At the DFT-r2SCAN level, wurtzite ZnO with 4.17% Li and 4.17% B on the cation sublattice (stress-free, one quasi-random Zn44Li2B2O48 cell, single domain) (remark: not checked against measurements) shows an elastic constant C11 of 205 GPa, an elastic constant C12 of 121 GPa, an elastic constant C13 of 106 GPa, an elastic constant C33 of 218 GPa and an elastic constant C44 of 40 GPa.
At the r2SCAN+rVV10 level, wurtzite ZnO with 16.7% Na and 16.7% Ga on the cation sublattice (stress-free, one quasi-random Zn32Na8Ga8O48 cell, single domain) (remark: not checked against measurements) shows an elastic constant C11 of 173 GPa, an elastic constant C12 of 105 GPa, an elastic constant C13 of 93 GPa, an elastic constant C33 of 166 GPa and an elastic constant C44 of 34 GPa.
According to DFT-HSE06, polar orthorhombic (Pca21) ZrO₂ with Ga on 3.12% of the cation sites and Nb on 3.12% of the cation sites (stress-free, one quasi-random Zr30GaNbO64 cell, single domain, axis 1 the long one and 3 along the polarization as counted from fluorite) (remark: not checked against measurements) has an elastic constant C11 of 312 GPa, an elastic constant C22 of 392 GPa, an elastic constant C33 of 394 GPa, an elastic constant C23 of 127 GPa, an elastic constant C13 of 87 GPa and an elastic constant C12 of 116 GPa.
At the DFT (LDA) level, wurtzite GaN containing 25 at.% scandium relative to total cations ((0001) film at +2% biaxial strain, one quasi-random Ga36Sc12N48 cell, single domain) (remark: not checked against measurements) shows an elastic constant C11 of 283 GPa, an elastic constant C12 of 127 GPa, an elastic constant C13 of 116 GPa, an elastic constant C33 of 225 GPa and an elastic constant C44 of 87 GPa.
According to DFT-r2SCAN, polar orthorhombic (Pca21) HfO₂ with Sc on 12.5% of the cation sites and compensating vacancies on 3.12% of the O sites ((111) film at -2% biaxial strain, one quasi-random Hf28Sc4O62 cell, single domain, axis 1 the long one and 3 along the polarization as counted from fluorite) (remark: not checked against measurements) has an elastic constant C11 of 396 GPa, an elastic constant C22 of 416 GPa, an elastic constant C33 of 412 GPa, an elastic constant C23 of 143 GPa, an elastic constant C13 of 125 GPa and an elastic constant C12 of 162 GPa.
At the DFT-HSE06 level, wurtzite AlN with 12.5% Zn and 12.5% Si on the cation sublattice (stress-free, one quasi-random Al36Zn6Si6N48 cell, single domain) (remark: not checked against measurements) shows an elastic constant C11 of 388 GPa, an elastic constant C12 of 137 GPa, an elastic constant C13 of 108 GPa, an elastic constant C33 of 378 GPa and an elastic constant C44 of 113 GPa.
At the DFT (LDA) level, Pca2₁ HfO₂ with 6.25% Ce on the cation sites ((001) film at +3% biaxial strain, one quasi-random Hf30Ce2O64 cell, single domain, axis 1 the long one and 3 along the polarization as counted from fluorite) (remark: not checked against measurements) shows an elastic constant C11 of 236 GPa, an elastic constant C22 of 363 GPa, an elastic constant C33 of 336 GPa, an elastic constant C23 of 111 GPa, an elastic constant C13 of 74 GPa and an elastic constant C12 of 68 GPa.
At the DFT (LDA) level, polar orthorhombic (Pca21) HfO₂ with Mg on 3.12% of the cation sites and compensating vacancies on 1.56% of the O sites ((001) film at +3% biaxial strain, one quasi-random Hf31MgO63 cell, single domain, axis 1 the long one and 3 along the polarization as counted from fluorite) (remark: not checked against measurements) shows an elastic constant C11 of 237 GPa, an elastic constant C22 of 357 GPa, an elastic constant C33 of 343 GPa, an elastic constant C23 of 105 GPa, an elastic constant C13 of 72 GPa and an elastic constant C12 of 61 GPa.
At the DFT-PBEsol level, Pca2₁ HfO₂:N (3.12% anion-site substitution, 1.56% of O sites vacant for charge compensation) ((111) film at -2% biaxial strain, Hf32O61N2 cell, single domain, axis 1 the long one and 3 along the polarization as counted from fluorite) (remark: not checked against measurements) shows an elastic constant C11 of 430 GPa, an elastic constant C22 of 407 GPa, an elastic constant C33 of 407 GPa, an elastic constant C23 of 146 GPa, an elastic constant C13 of 143 GPa and an elastic constant C12 of 180 GPa.
At the DFT-r2SCAN level, polar orthorhombic (Pca2_1) ZrO₂, La on 3.12% of cation sites, Al on 3.12% of cation sites, compensating O vacancies on 1.56% of O sites (stress-free, one quasi-random Zr30LaAlO63 cell, single domain, axis 1 the long one and 3 along the polarization as counted from fluorite) (remark: not checked against measurements) shows an elastic constant C11 of 336 GPa, an elastic constant C22 of 341 GPa, an elastic constant C33 of 341 GPa, an elastic constant C23 of 109 GPa, an elastic constant C13 of 96 GPa and an elastic constant C12 of 125 GPa.
According to r2SCAN+rVV10, polar orthorhombic (Pca2_1) HfO₂, Gd on 12.5% of cation sites, Si on 6.25% of cation sites, compensating O vacancies on 3.12% of O sites (stress-free, one quasi-random Hf26Gd4Si2O62 cell, single domain, axis 1 the long one and 3 along the polarization as counted from fluorite) (remark: not checked against measurements; the polar phase is strongly distorted) has an elastic constant C11 of 162 GPa, an elastic constant C22 of 308 GPa, an elastic constant C33 of 265 GPa, an elastic constant C23 of 55 GPa, an elastic constant C13 of 7 GPa and an elastic constant C12 of 33 GPa.
At the DFT (LDA) level, wurtzite ZnO containing 25 at.% magnesium relative to total cations (stress-free, one quasi-random Zn36Mg12O48 cell, single domain) (remark: not checked against measurements) shows an elastic constant C11 of 215 GPa, an elastic constant C12 of 131 GPa, an elastic constant C13 of 117 GPa, an elastic constant C33 of 215 GPa and an elastic constant C44 of 41 GPa.
According to DFT-PBEsol, the polar Pca2₁ phase of ZrO₂ with 6.25 cat.% Ta and N on 3.12% of anion sites (stress-free, one quasi-random Zr30Ta2O62N2 cell, single domain, axis 1 the long one and 3 along the polarization as counted from fluorite) (remark: not checked against measurements) has an elastic constant C11 of 365 GPa, an elastic constant C22 of 379 GPa, an elastic constant C33 of 373 GPa, an elastic constant C23 of 128 GPa, an elastic constant C13 of 112 GPa and an elastic constant C12 of 143 GPa.
According to r2SCAN+rVV10, polar orthorhombic (Pca21) HfO2 with Be on 3.12% of the cation sites and compensating vacancies on 1.56% of the O sites (stress-free, one quasi-random Hf31BeO63 cell, single domain, axis 1 the long one and 3 along the polarization as counted from fluorite) (remark: not checked against measurements) has an elastic constant C11 of 378 GPa, an elastic constant C22 of 391 GPa, an elastic constant C33 of 377 GPa, an elastic constant C23 of 124 GPa, an elastic constant C13 of 113 GPa and an elastic constant C12 of 148 GPa.
According to DFT (LDA), wurtzite AlN with In on 16.7% of the cation sites, with the dopants filling whole columns along c (stress-free, Al40In8N48 cell, single domain) (remark: not checked against measurements) has an elastic constant C11 of 359 GPa, an elastic constant C12 of 139 GPa, an elastic constant C13 of 109 GPa, an elastic constant C33 of 354 GPa and an elastic constant C44 of 100 GPa.
According to DFT-HSE06, polar orthorhombic (Pca21) ZrO₂ with Ga on 6.25% of the cation sites and Ta on 6.25% of the cation sites (stress-free, one quasi-random Zr28Ga2Ta2O64 cell, single domain, axis 1 the long one and 3 along the polarization as counted from fluorite) (remark: not checked against measurements) has an elastic constant C11 of 278 GPa, an elastic constant C22 of 383 GPa, an elastic constant C33 of 391 GPa, an elastic constant C23 of 126 GPa, an elastic constant C13 of 75 GPa and an elastic constant C12 of 103 GPa.
At the DFT-PBEsol level, Mg-doped wurtzite AlN with 18.8% cation substitution and compensating N vacancies on 6.25% of N sites (stress-free, one quasi-random Al39Mg9N45 cell, single domain) (remark: not checked against measurements) shows an elastic constant C11 of 287 GPa, an elastic constant C12 of 118 GPa, an elastic constant C13 of 99 GPa, an elastic constant C33 of 222 GPa and an elastic constant C44 of 86 GPa.
At the DFT-r2SCAN level, wurtzite AlN with 25% Mg and 25% Ge on the cation sublattice (stress-free, one quasi-random Al24Mg12Ge12N48 cell, single domain) (remark: not checked against measurements) shows an elastic constant C11 of 334 GPa, an elastic constant C12 of 120 GPa, an elastic constant C13 of 95 GPa, an elastic constant C33 of 326 GPa and an elastic constant C44 of 100 GPa.
According to DFT-r2SCAN, polar orthorhombic (Pca21) Hf₀.₅Zr₀.₅O₂ with La on 6.25% of the cation sites and compensating vacancies on 1.56% of the O sites ((111) film at 0% biaxial strain, one quasi-random Hf15Zr15La2O63 cell, single domain, axis 1 the long one and 3 along the polarization as counted from fluorite) (remark: not checked against measurements) has an elastic constant C11 of 335 GPa, an elastic constant C22 of 363 GPa, an elastic constant C33 of 368 GPa, an elastic constant C23 of 122 GPa, an elastic constant C13 of 103 GPa and an elastic constant C12 of 129 GPa.
At the r2SCAN+rVV10 level, wurtzite AlN with Gd on 16.7% of the cation sites ((0001) film at +3% biaxial strain, one quasi-random Al40Gd8N48 cell, single domain) (remark: not checked against measurements) shows an elastic constant C11 of 276 GPa, an elastic constant C12 of 105 GPa, an elastic constant C13 of 106 GPa, an elastic constant C33 of 253 GPa and an elastic constant C44 of 105 GPa.
At the DFT-PBEsol level, Pca2₁ Hf₀.₅Zr₀.₅O₂:N (9.38% anion-site substitution, 4.69% of O sites vacant for charge compensation) (stress-free, one quasi-random Hf16Zr16O55N6 cell, single domain, axis 1 the long one and 3 along the polarization as counted from fluorite) (remark: not checked against measurements; a more distorted form of the stress-free polar phase is lower) shows an elastic constant C11 of 359 GPa, an elastic constant C22 of 399 GPa, an elastic constant C33 of 380 GPa, an elastic constant C23 of 139 GPa, an elastic constant C13 of 121 GPa and an elastic constant C12 of 149 GPa.
According to DFT-r2SCAN, wurtzite Al0.67Sc0.33N with Gd on 8.33% of the cation sites (stress-free, one quasi-random Al28Sc16Gd4N48 cell, single domain) (remark: not checked against measurements) has an elastic constant C11 of 272 GPa, an elastic constant C12 of 142 GPa, an elastic constant C13 of 127 GPa, an elastic constant C33 of 203 GPa and an elastic constant C44 of 92 GPa.
At the r2SCAN+rVV10 level, wurtzite GaN with In on 33.3% of the cation sites ((0001) film at +2% biaxial strain, one quasi-random Ga32In16N48 cell, single domain) (remark: not checked against measurements) shows an elastic constant C11 of 276 GPa, an elastic constant C12 of 103 GPa, an elastic constant C13 of 93 GPa, an elastic constant C33 of 290 GPa and an elastic constant C44 of 80 GPa.
At the DFT-r2SCAN level, polar orthorhombic (Pca21) Hf₀.₅Zr₀.₅O₂ with Ca on 6.25% of the cation sites and compensating vacancies on 3.12% of the O sites ((001) film at -2% biaxial strain, one quasi-random Hf15Zr15Ca2O62 cell, single domain, axis 1 the long one and 3 along the polarization as counted from fluorite) (remark: not checked against measurements) shows an elastic constant C11 of 396 GPa, an elastic constant C22 of 377 GPa, an elastic constant C33 of 407 GPa, an elastic constant C23 of 146 GPa, an elastic constant C13 of 135 GPa and an elastic constant C12 of 187 GPa.
At the DFT-PBEsol level, wurtzite AlN with 25% Zn and 25% Si on the cation sublattice (stress-free, one quasi-random Al24Zn12Si12N48 cell, single domain) (remark: not checked against measurements) shows an elastic constant C11 of 352 GPa, an elastic constant C12 of 132 GPa, an elastic constant C13 of 106 GPa, an elastic constant C33 of 373 GPa and an elastic constant C44 of 97 GPa.
At the DFT-r2SCAN level, polar orthorhombic (Pca21) HfO₂ with Sr on 3.12% of the cation sites and compensating vacancies on 1.56% of the O sites ((111) film at -3% biaxial strain, one quasi-random Hf31SrO63 cell, single domain, axis 1 the long one and 3 along the polarization as counted from fluorite) (remark: not checked against measurements) shows an elastic constant C11 of 434 GPa, an elastic constant C22 of 405 GPa, an elastic constant C33 of 392 GPa, an elastic constant C23 of 135 GPa, an elastic constant C13 of 139 GPa and an elastic constant C12 of 177 GPa.
At the r2SCAN+rVV10 level, Pca2₁ HfO₂ with 18.8% Ce on the cation sites (stress-free, one quasi-random Hf26Ce6O64 cell, single domain, axis 1 the long one and 3 along the polarization as counted from fluorite) (remark: not checked against measurements) shows an elastic constant C11 of 361 GPa, an elastic constant C22 of 396 GPa, an elastic constant C33 of 384 GPa, an elastic constant C23 of 142 GPa, an elastic constant C13 of 123 GPa and an elastic constant C12 of 153 GPa.
At the DFT-HSE06 level, polar orthorhombic (Pca21) ZrO2 with Ba on 3.12% of the cation sites and Ta on 6.25% of the cation sites (stress-free, one quasi-random Zr29Ta2BaO64 cell, single domain, axis 1 the long one and 3 along the polarization as counted from fluorite) (remark: not checked against measurements) shows an elastic constant C11 of 308 GPa, an elastic constant C22 of 378 GPa, an elastic constant C33 of 364 GPa, an elastic constant C23 of 126 GPa, an elastic constant C13 of 87 GPa and an elastic constant C12 of 121 GPa.
At the DFT-HSE06 level, polar orthorhombic (Pca21) ZrO₂ with Ga on 6.25% of the cation sites and compensating vacancies on 1.56% of the O sites (stress-free, one quasi-random Zr30Ga2O63 cell, single domain, axis 1 the long one and 3 along the polarization as counted from fluorite) (remark: not checked against measurements) shows an elastic constant C11 of 297 GPa, an elastic constant C22 of 388 GPa, an elastic constant C33 of 398 GPa, an elastic constant C23 of 131 GPa, an elastic constant C13 of 89 GPa and an elastic constant C12 of 115 GPa.
According to DFT-r2SCAN, wurtzite ZnO containing 33.3 at.% magnesium relative to total cations ((0001) film at +3% biaxial strain, one quasi-random Zn32Mg16O48 cell, single domain) (remark: not checked against measurements) has an elastic constant C11 of 195 GPa, an elastic constant C12 of 106 GPa, an elastic constant C13 of 102 GPa, an elastic constant C33 of 121 GPa and an elastic constant C44 of 53 GPa.
At the DFT-PBEsol level, wurtzite AlN with Mg on 16.7% of the cation sites and Zr on 16.7% of the cation sites ((0001) film at -2% biaxial strain, one quasi-random Al32Mg8Zr8N48 cell, single domain) (remark: not checked against measurements) shows an elastic constant C11 of 302 GPa, an elastic constant C12 of 149 GPa, an elastic constant C13 of 121 GPa, an elastic constant C33 of 259 GPa and an elastic constant C44 of 77 GPa.
At the DFT-r2SCAN level, wurtzite Al₀.₇₅Sc₀.₂₅N with 4.17% Ca and 4.17% Hf on the cation sublattice (stress-free, one quasi-random Al32Sc12Hf2Ca2N48 cell, single domain) (remark: not checked against measurements) shows an elastic constant C11 of 299 GPa, an elastic constant C12 of 145 GPa, an elastic constant C13 of 127 GPa, an elastic constant C33 of 229 GPa and an elastic constant C44 of 97 GPa.